amorphous InGaZnO4 of low density (4.75 g/cm³), O atom (bonded to 3 In; 2.98 Å from the defect) at an O vacancy holding one H (charge -1; as H on metal; the missing O was bonded to 3 In; nearest metals In at 2.0 Å, In at 2.6 Å, In at 2.9 Å, Zn at 3.1 Å and In at 3.6 Å) / LAK on r²SCAN geometries (remark: such values missed their lab check; a learned potential made the glass; metals trap two of the electrons, and in HSE06 such forms are almost never as stable as charge +1) / electric quadrupole coupling constant C_Q of the O-17 nucleus 4.04 MHz